## As2Te2S (space group R-3m, no. 166), (0001) surface plane, terminated by Te over As, from the bulk band edges
r2SCAN+rVV10 results
ionization potential: 4.87 eV

## cubic silver orthophosphate, (211) surface plane, terminated by 2 O over Ag, from the bulk band edges
DFT-r2SCAN results
ionization potential: 6.42 eV